triclinic AlGa₃In₂P₂As₄ (#1) / LDA / E_f -0.32 eV atom⁻¹
monoclinic ordered Hf₀.₅Zr₂Ti₀.₅Sn (#12) / GAM / E_f -0.31 eV atom⁻¹
tetragonal Al₂NiPtCo₂ (#99) / HSE06 (remark: doubtful: the cell isn't fully relaxed) / E_f -0.45 eV atom⁻¹
K2Ag2SeTe (P-6m2) / HSE06 (remark: doubtful: it includes the strain energy of another functional's geometry) / E_f -0.78 eV atom⁻¹
triclinic ZnK₃F₆ (#2) / r2SCAN / E_f -2.60 eV atom⁻¹
trigonal Cu₃RbO₂ (#164) / r2SCAN / E_f -0.80 eV atom⁻¹
Hf2Zr2N3 (I4/mmm) / HSE06 (remark: doubtful: it includes the strain energy of another functional's geometry) / E_f -1.58 eV atom⁻¹
ScGa2AlN4 (I-4) / r2SCAN / E_f -1.16 eV atom⁻¹
orthorhombic ordered Mg₀.₅Zn₀.₅Te (#31) / r2SCAN / E_f -0.79 eV atom⁻¹
monoclinic ZnSrSb (#12) / WC (remark: doubtful: it includes the strain energy of another functional's geometry) / E_f -0.65 eV atom⁻¹
tetragonal CuTa₂Zr₂ (#139) / r2SCAN / E_f -0.01 eV atom⁻¹
NaLi2WO3F3 (R3) / r2SCAN / E_f -2.77 eV atom⁻¹
cubic AuRuHf₂ (#225) / r2SCAN / E_f -0.50 eV atom⁻¹
tetragonal HgCuAuGeS₄ (#82) / rSCAN (remark: doubtful: it includes the strain energy of another functional's geometry) / E_f -0.28 eV atom⁻¹
tetragonal AlTiAu₂ (#123) / HSE06 / E_f -0.45 eV atom⁻¹
Sc3GaAl2N6 (P-3m1) / LAK (remark: doubtful: it includes the strain energy of another functional's geometry) / E_f -1.45 eV atom⁻¹